According to r2SCAN, Ge on N's site in β-Si3N4 [P63/m] (on the N site with 3 Si neighbours at a mean 1.73 Å, net spin 0 μB at charge +3 and 1 μB at charge +2, in a metastable form at charge +3) (remark: one charge is never the lowest (negative U); one charge would lose its carrier to a band) has a mass-weighted displacement ΔQ between the charge states (+3/+2) of 4.64 amu^½ Å and a largest displacement of an atom between the charge states (+3/+2) of 0.66 Å.